DFT results

formula	symmetry	case	method	remark	result
D03 Mn3Ga	-	-	LDA	not the ground state; doubtful	lowest optical phonon at the zone centre (negative if imaginary) 86.50 cm⁻¹
VIr2Zn	P4/mmm	-	r2SCAN	-	formation energy -0.46 eV/atom
Cd2GaBiO6	R3, no. 146	-	PBE0+SOC	-	calculated band gap 2.26 eV
YNi3Cu2	P6/mmm, no. 191	(0001) in-plane biaxial strain of +0.75%	WC	-	volume 13.6 Å³/atom
Sn2ZrSe6	R-3, no. 148	-	HSE06+D3(BJ)	-	calculated band gap 0.56 eV
gallium orthoniobate	I-4, no. 82	-	PBEsol+DMFT	-	largest lasting moment of a d shell in the paramagnet 0.000 μB; largest instantaneous moment of a d shell 1.389 μB
Cu2CdSnSeTe3	Cm, no. 8	+3% uniaxial deformation along [010]	r2SCAN	-	longest distance from Se to its first shell of neighbours 2.693 Å; mean transverse strain -0.914 %
LiSnAs	R-3m, no. 166	(10-10) in-plane biaxial strain of -3%	SOGGA	without LO-TO splitting	highest zone-center phonon 366 cm-1
Cd2HgS2Te	Imm2	-1.5% biaxial strain in the (010) plane	Stillinger-Weber (force field)	without LO-TO splitting	highest zone-center phonon 369 cm-1
GaAlSb2	Pmm2, no. 25	-	PET-OMat-S (machine-learned potential)	without LO-TO splitting	highest zone-center phonon 317 cm-1
Ba2CaS3	P-3m1, no. 164	-	HISS	-	calculated band gap 3.43 eV
ScInSb2Te6	Imm2, no. 44	-	SevenNet-l3i5 (machine-learned potential)	-	lowest optical phonon at the zone centre (negative if imaginary) -50.92 cm⁻¹
Zn2SnO4	Imma	-	r2SCAN	-	lowest optical phonon at the zone centre (negative if imaginary) 92.20 cm⁻¹
Au3SbSeTe3	R3m, no. 160	-	optB88-vdW	-	formation energy 0.11 eV/atom
Ta2NbC2Si	I4mm	on the lattice of Ta2VC2Si	PBEsol	-	resistivity times mean free path, ρλ (along c) 457.0 10⁻¹⁶ Ω m²
KNa2AuSe2	Pnnm, no. 58	-	PBEsol	without LO-TO splitting	highest zone-center phonon 238 cm-1
Rb2NaLiZn2O4	Cm, no. 8	-	PBEsol	-	volume 15.0 Å³/atom
Zr2InC	R3m	-	PET-OMAD-S (machine-learned potential)	-	formation energy -0.77 eV/atom
SrMgCu2Ag2	P-3m1, no. 164	-	HSE06	-	volume 21.3 Å³/atom
InCu	P6_3/mmc, no. 194	-	SOGGA	without LO-TO splitting	highest zone-center phonon 257 cm-1
BeZn2CdSeTe3	Pm	-	PBEsol	without LO-TO splitting	highest zone-center phonon 467 cm-1
BaCaZn2Ge2	Imm2	-	HSE06	-	calculated band gap 0.00 eV
Ag3Pt4Zn	I4/mmm, no. 139	-	PBEsol	-	bulk modulus 194 GPa
HfZrB2	Amm2, no. 38	-	PET-OMAD-S (machine-learned potential)	-	shear modulus (Hill average) 126.1 GPa; Young's modulus (Hill average) 302.3 GPa; Poisson's ratio (Hill average) 0.198; longitudinal speed of sound in a polycrystal 5.986 km/s; transverse speed of sound in a polycrystal 3.672 km/s; elastic Debye temperature 514.2 K